Q: What does r2SCAN meta-GGA give for SrPd₂Ge₂(100) (#139) (thickness t = 4.4 Å) (remark: doubtful: it includes the strain energy of another functional's geometry)?
A: The specific surface energy is 1.0 J/m^2.